- β-silicon nitride, interstitial C (Cᵢ), charge -1, spin 1/2, about Cs symmetry, nucleus: N with 1 C at 1.47 Å and 1 Si at 1.90 Å, part of the defect and with the most spin: PBEsol on HSE06 geometries isotropic ¹⁴N hfcc 17.9 MHz, ¹⁴N dipolar HFCC A_dip (A∥ = A_iso + 2A_dip) 35.9 MHz, ¹⁴N quadrupole coupling constant e²qQ/h -4.77 MHz, ∫(ρ↑ − ρ↓) dV over the atom's Voronoi cell 0.739 electrons